hydroxylated (-111) face of monoclinic-phase HfO2 bearing 2.3 terminal and 2.3 bridging OH groups per square nanometer, surface Hf atom (bonded to 6 O and H; 1.6 Å below the adsorbate-free surface's top heavy atom; one of 2 alike) beside intact adsorbed SiH3(NiPr2), coverage 0.76 per nm² by PBEsol ΔSCF on r2SCAN+rVV10 geometries (remark: its lab check passed, but had no case like this; its calibration, in a metal, may not carry over; less sure for a transition metal in a compound) → Hf 4f7/2 binding energy (referenced to the vacuum level of the adsorbate-free surface, calibrated to one measured line) 21.01 eV